Calculated properties

Calculations on tricarbonyl(trimethylenemethane)ruthenium adsorbed on a full inhibitor layer of butanoic acid (bound by nPrCOOH → C4H7O2* + ½ H2; 5.6 per nm²) on bare TiN(100) (1.78 nm² cell) with r2SCAN+rVV10 (remark: not checked against measurements; its electronic state is in doubt) yield a molecular ΔE_ads (negative for binding) of -0.47 eV.
Calculations on the reaction Hf(NMe2)4 → HfC8H24N4(H)* (in which the surface's O-H bond parts, with what it took from the surface in brackets; Hf(NMe2)4 = tetrakis(dimethylamido)hafnium) at a full inhibitor layer of butanoic acid (bound by nPrCOOH + OH* → C4H7O2* + H2O; 5.0 per nm²) on a-HfO2 with a surface OH coverage of 6.7 per nm² (1.19 nm² cell) with HSE06-D3(BJ)//r2SCAN+rVV10 (remark: not checked against measurements; a product has no bond to the surface, and might desorb; a surface atom is drawn up, over an unknown barrier; one patch of a glass that a learned potential made) yield a ΔEr for forming the adsorbed products from the non-interacting reactants of 2.62 eV.
With rev-vdW-DF2//r2SCAN+rVV10, we obtain for the reaction Ru(tmm)(CO)3 → C7H5O3Ru* + H* (by C-H scission; Ru(tmm)(CO)3 = tricarbonyl(trimethylenemethane)ruthenium) at a full inhibitor layer of (dimethylamino)trimethylsilane (bound by SiMe3(NMe2) → SiC5H14N* + ½ H2; 2.0 per nm²) on bare (111) face of rhodium (0.99 nm² cell) (remark: not checked against measurements; its electronic state is in doubt; r2SCAN+rVV10's magnetism here may be an artefact) an apparent barrier (transition state vs. separated reactants) of 0.56 eV, a barrier height measured from the adsorbed state of 1.22 eV, a ΔETS = ETS(with inhibitor) − ETS(without inhibitor), best site on each surface of 3.43 eV and a ΔEr for forming the adsorbed products from the non-interacting reactants of 0.08 eV.
Calculations on the reaction O-H* + TiI4 → O-TiI3* + HI at a full inhibitor layer of (dimethylamino)trimethylsilane (bound by SiMe3(NMe2) + H* → SiC3H9* + C2H7N; 2.8 per nm²) on a-SiO2 with a surface OH coverage of 4.1 per nm² (1.45 nm² cell, gas at 10 Pa) with transition-state theory on r2SCAN+rVV10 (remark: not checked against measurements; one patch of a glass that a learned potential made; the slab has a lower form; with estimated vibrations) yield a log10 of the net rate per site in s⁻¹ at 250 °C, for this reaction in the absence of competing ones of -20.9, a log10 of the net rate per site in s⁻¹ at 400 °C, for this reaction in the absence of competing ones of -16.7 and a log10 of the net rate per site in s⁻¹ at 550 °C, for this reaction in the absence of competing ones of -14.0.
Calculations on H2 adsorbed on amorphous Al2O3 with 7.2 OH per nm², carrying the product of O-H* + MoO2Br2 → O-MoO2Br* + HBr (1.11 nm² cell, gas at 10 Pa) with transition-state theory on rev-vdW-DF2//r2SCAN+rVV10 (remark: not checked against measurements; one patch of a glass that a learned potential made; the slab has a lower form) yield a log10(θ) at adsorption-desorption equilibrium for the intact molecule, 250 °C, reactions ignored of -7.9.
Calculations on the reaction Ru(PhEt)* + H2 → Ru(H2)* + PhEt (with the co-reactant's H-H bond parted) on amorphous Si3N4 with 4.3 NH2 and 4.3 NH per nm², carrying the product of Ru(PhEt)(Et-chd) → Ru(PhEt)* + Et-chd (1.16 nm² cell) with HSE06-D3(BJ)//r2SCAN+rVV10 (remark: not checked against measurements; a lower path may exist; from a constrained structure, not a true saddle; its edge-sharing tetrahedra may be unusually reactive; one patch of a glass that a learned potential made; the precursor's own reaction is doubtful; the reference surface relaxed to a lower form; the slab has a lower form; the surface rearranged as it relaxed) yield an apparent barrier (transition state vs. separated reactants) of 0.75 eV.
With r2SCAN+rVV10, we obtain for HfCl4 adsorbed on a full inhibitor layer of trimethoxy(propyl)silane (bound by Si(nPr)(OMe)3 → SiC6H15O3* + ½ H2; 1.4 per nm²) on bare Co(0001) (1.47 nm² cell) (remark: the inhibitors move aside, over an unknown barrier) a shortest distance from the molecule's Cl to the surface's Co of 2.47 Å, a shortest distance from the molecule's Hf to the surface's Co of 2.38 Å, a h(Hf) of the precursor above the uppermost heavy atom of the unperturbed layer of -2.5 Å and a Bader charge of the adsorbate of -0.60 e.
With r2SCAN+rVV10, we obtain for the reaction HfCp(NMe2)3 → C11H22HfN3* + H* (by C-H scission; HfCp(NMe2)3 = (cyclopentadienyl)tris(dimethylamido)hafnium) at a full inhibitor layer of butyl(dimethylamino)dimethylsilane (bound by SiMe2(nBu)(NMe2) → SiC8H20N* + ½ H2; 1.9 per nm²) on bare (0001) face of ruthenium (1.57 nm² cell) (remark: not checked against measurements; the inhibitors move aside, over an unknown barrier) an apparent barrier (transition state vs. separated reactants) of 0.60 eV, a barrier height measured from the adsorbed state of 1.37 eV and a ΔETS = ETS(with inhibitor) − ETS(without inhibitor), best site on each surface of 3.65 eV.